Computed values

Calculations on a V_O–H complex near the a-Al2O3/β-Ga2O3(-201) interface (3.3 Å into β-Ga2O3 from interface 1) with HSE06 (remark: one site in one model; the passivant doesn't stay bonded at the defect; this method missed its lab check) yield a transition level above valence band of β-Ga2O3 (+3/+1) of 2.20 eV.
Calculations on an O vacancy near the interface of amorphous SiO2 on β-Ga2O3(-201) (4.2 Å into the amorphous SiO2 from interface 2, at a site bonded to 2 Si) with r2SCAN (remark: one site in one model; the same calculation in HSE06 missed its lab check) yield a transition level above valence band of β-Ga2O3 (+2/+1) of 2.21 eV and a transition level above valence band of β-Ga2O3 (+1/0) of 2.58 eV.